Calculated properties

We ran RPBE on Pd impurity at the (10-11) symmetric tilt boundary with [1-210] tilt axis in hexagonal close-packed Ru (one solute atom per 0.66 nm²) (remark: only its sign in r2SCAN was checked against measurements) and found that its Rice-Wang change in work of separation per solute atom, solute at its most stable site on either fracture surface (negative if embrittling) is -0.97 eV.
When Cl substituting for Ni at the coincidence interface of Si-terminated NiSi2(111) with O-terminated α-quartz SiO2(0001) (one solute atom per 0.88 nm², matched at 7:4 surface cells, rotated by 19.1°, SiO2 strained by 2.4% and 2.4%) is calculated with r2SCAN (remark: this method missed its lab check; an idealized interface, with no sites tried inside the SiO2; the partner has distorted; a lower, rearranged form isn't counted; the conductor would break within itself first; the bare oxygen-rich face may have a lower form), the change in ideal work of separation per segregant atom, Rice-Wang thermodynamic model, segregant on the NiSi2 fracture surface (negative if embrittling) is -1.25 eV and the change in ideal work of separation per unit area on solute segregation, solute remaining on the NiSi2 surface is -0.23 J/m².
When CoSi2(111) (Si-terminated)/Ru(0001) CSL interface with Al in place of Co (one solute atom per 0.86 nm², matched at 7:13 surface cells, rotated by 5.2°, Ru strained by 2% and 2%) is calculated with PBEsol (remark: the same calculation in r2SCAN missed its lab check; an idealized interface, with no sites tried inside the Ru; the conductor would break within itself first), the Rice-Wang change in cleavage work per impurity atom (negative when embrittling), impurity left on the Ru side of the cleaved interface is 0.36 eV.
When Ta-for-Ti substitution at the (113) twin interface in TiSi2 with the C54 structure (one solute atom per 0.72 nm², with a the shortest axis and c the longest) is calculated with r2SCAN (remark: not checked against measurements; the fracture surfaces are metastable), the Rice-Wang change in work of separation per solute atom, solute at its most stable site on either fracture surface (negative if embrittling) is -0.05 eV, the areal change in separation energy caused by the solute, for the most favorable site on either fracture surface is -0.01 J/m² and the free-surface segregation energy ΔE_seg^FS in TiSi2, relative to the solute on a substitutional bulk site, for the most stable site on either fracture surface (negative = segregation favored) is 0.08 eV.